DFT results

Task: estimate the r²SCAN result for potassium tetrafluorogallate (KGaF4) in #63.
Answer: field gradient Vzz (K) -1.70 ×10²¹ V/m², field gradient's asymmetry (K) 0.57, quadrupole coupling size (K) 2.48 MHz, highest NQR line (K) 1.31 MHz, field gradient Vzz (Ga) -8.76 ×10²¹ V/m² and field gradient's asymmetry (Ga) 0.04